{"formula": "LiBiS2", "sg": "R-3m", "case": "biaxial ε∥ = -1.5%, (0001) plane", "xc": "PBEsol", "total (electronic + ionic) dielectric constant": 56}
{"formula": "YBi3O4Se2", "sg": "Amm2", "case": "biaxial ε∥ = +0.5%, (001) plane", "xc": "PBEsol", "total (electronic + ionic) dielectric constant": 81}
{"formula": "Na2LiPO4", "sg": "I-42m", "xc": "r2SCAN", "total (electronic + ionic) dielectric constant": 6}
{"formula": "MgAl2Se4", "sg": "I-4", "xc": "r2SCAN+D3(BJ)", "total (electronic + ionic) dielectric constant": 7}
{"formula": "ScAgS2", "sg": "P-42_1m", "xc": "PBEsol", "remark": "doubtful", "total (electronic + ionic) dielectric constant": 28}
{"formula": "SrHfIrAl", "sg": "F-43m", "xc": "PBEsol", "remark": "doubtful", "total (electronic + ionic) dielectric constant": 47}
{"formula": "ScGaAlN3", "sg": "I4mm", "xc": "PBEsol", "remark": "doubtful", "total (electronic + ionic) dielectric constant": 62}
{"formula": "BaCdOSe", "sg": "P6_3mc", "case": "biaxial ε∥ = +0.75%, (0001) plane", "xc": "LDA", "total (electronic + ionic) dielectric constant": 12}